Computed values

Crystal, Space group, Method, G-modulus [GPa], Elastic modulus (E) [GPa]
rhombohedral AlGe₈As, No. 160, r2SCAN+rVV10, 52, 127